crystal  system  method  remark  result
zinc(II) oxide (ZnO)  fluorine-vacancy pair (F_O–V_O), charge +1, atom: O with 4 Zn at 1.93 to 2.00 Å, 3.1 Å from the defect  r2SCAN  -  Bader charge of O (ground state) -1.26 e; change in the Bader charge of O (from the perfect crystal) 0.01 e
Si–Si bond cleavage in the SiGe cluster model SiH(GeH3)(SiH3)-SiH3 by F⁻ in aqueous solution  associative pathway, 3 additional explicit waters, etchant concentration 1 mol/L  ωB97M-V/SMD//B3LYP-D4  this method missed its lab check  electronic energy of the reactant complex relative to the separated reactants -22.2 kJ/mol; electronic energy of the first transition state relative to the separated reactants (Si-F forms) -10.5 kJ/mol; electronic energy of the first intermediate relative to the separated reactants (adduct) -16.3 kJ/mol; electronic energy of the second intermediate relative to the separated reactants (with the bond broken and a new group on the center) 39.5 kJ/mol; electronic energy of the third transition state relative to the separated reactants (Si-O forms and H transfer) 57.3 kJ/mol; electronic energy of the product complex relative to the separated reactants -82.8 kJ/mol
S substituting for W at the (103)[010] symmetric tilt grain boundary in C11b WSi2  one solute atom per 1.00 nm²  PBEsol  not checked against measurements  Rice-Wang change in the work of separation per solute atom (negative if embrittling) (solute at its most stable site on either fracture surface) -4.93 eV
beta-silicon nitride  carbon-magnesium pair (C_N–Mg_Si), charge -1, on the N site with 3 Si at 1.73 Å, atom: Mg with 3 N at 1.93 to 1.94 Å and 1 C at 2.10 Å, part of the defect  PBEsol ΔSCF on r2SCAN geometries  such values missed their lab check, which had only other elements; the frozen core may make Mg's shifts 10 to 20% too large  core-level Mg 2p binding-energy shift (relative to Mg on Si's site at charge -2) 0.43 eV
the gas-phase ligand exchange B(CH3)3 + BH3 → BH(CH3)2 + BH2CH3  -  CCSD(T)//ωB97X-D3(BJ)  not checked against measurements  reaction enthalpy at 298 K -1.3 kJ/mol
C in place of O at the 180° domain wall on (010) in polar orthorhombic (Pca21) Hf0.5Zr0.5O2  with the tetragonal pattern reversed and the polar layers in register, which is locally Pbca, cations ordered in planes that alternate along c, charge -2, defect at (0.25, 0.75, 0.25) of the non-polar parent's cell, 3-fold O site, one defect per 53 Å² of wall, wall moving with oxygen crossing the cation plane  r2SCAN+rVV10  not checked against measurements; uncorrected for its images' field, which can attract the wall  barrier for the wall to step through the defect (easier direction) 0.698 eV; barrier for the wall to step through the defect (harder direction) 0.743 eV; highest overall climb for the wall to pass the defect (easier direction) 0.861 eV; highest overall climb for the wall to pass the defect (harder direction) 0.863 eV
clean (0001) facet of Ru  reaction HfI4 → HfI3* + I* at a full inhibitor layer of ethanol (bound by EtOH → C2H5O* + ½ H2; 5.7 per nm²), 1.57 nm² surface unit cell, gas-phase pressure of 10 Pa  transition-state theory on optB88-vdW//r2SCAN+rVV10  not checked against measurements; a product has no bond to the surface, and might desorb; from a constrained structure, not a true saddle; includes a rearrangement of the surface; other bonds change too; the inhibitors move aside, over an unknown barrier; the top may be a constrained point on the way into the layer; with estimated vibrations  log10 of the net rate per site in s⁻¹, ignoring competing reactions (150 °C) -8.5; log10 of the net rate per site in s⁻¹, ignoring competing reactions (250 °C) -7.0; log10 of the net rate per site in s⁻¹, ignoring competing reactions (350 °C) -6.0
uncovered (110) face of tungsten  F atom (bonded to 3 W of the surface; one of 2 alike) of reacted NF3 (split into N (on W) and 3 × F (on W)), surface concentration Γ = 0.88 nm⁻²  RPBE ΔSCF on r2SCAN+rVV10 geometries  not checked against measurements; other products may be lower  core-level F 1s binding-energy shift (relative to F bonded to N in gaseous NF3, after adding the adsorbate-free surface's work function) -4.93 eV